compound, case, method, remark, transition level above valence band of In0.5Ga0.5As (-1/-2) [eV]
V_Ga near the Al2O3/In0.5Ga0.5As(110) interface, "d = 1.0 Å from interface 1 on the In0.5Ga0.5As side, upper In0.5Ga0.5As (110) face contacting Al2O3, 3×As + 1×O coordination", TASK, one site in one model; one charge is only metastable; includes a wider rearrangement of the stack; the carrier is trapped on other atoms nearby; not converged with the cell's size; the same calculation in HSE06 missed its lab check, 1.10